Simulation summary

α-GaN, Zn-In pair (Zn_Ga–In_Ga), charge 0, spin 1/2, about Cs symmetry, nucleus: Ga with 4 N at 1.93 to 1.96 Å, 5.04 Å from the atom with the most spin, mean of 2 alike by DD-PBE0 on HSE06 geometries -> quadrupole coupling eQVzz/h of ⁶⁹Ga -5.56 MHz, net spin on the atom (in its Voronoi cell) 0.002 electrons
monoclinic Ga₂O₃, Ca-for-Ga substitution, charge 0, spin 1/2, on the Ga site with 6 O at a mean 2.00 Å, about C1 symmetry, nucleus: Ga with 6 O at 1.94 to 2.07 Å, 2.07 Å from the atom with the most spin by DD-PBE0 on HSE06 geometries -> quadrupole coupling eQVzz/h of ⁶⁹Ga 15.7 MHz, net spin on the atom (in its Voronoi cell) -0.005 electrons